DFT results

Crystal  Symmetry  Functional  Number of electrons per f.u. not assigned to any atom
ZnFeMg14  P-6m2, No. 187  r2SCAN  1.58